Al4Hf2ZrC6 in R3m, Si at the C position (Si_C) (site 2 of 6), 1 of 24 replaced by r2SCAN+SOC (remark: doubtful: it includes the strain energy of another functional's geometry) → substitution energy 3.69 eV
CdHg2S3 in Cc, Br at the S position (Br_S) (site 3 of 3), 1 of 18 replaced by DFT (PBEsol) → substitution energy -0.08 eV
Au4CuInSn6 in R3, Pt at the Au position (Pt_Au) (site 1 of 4), 1 of 8 replaced by DFT (PBEsol) → substitution energy -0.82 eV
monoclinic Nb6C5 in C2/m, Ag substituting for Nb (site 2 of 2), 1 in 18 by DFT (PBEsol) → substitution energy 4.80 eV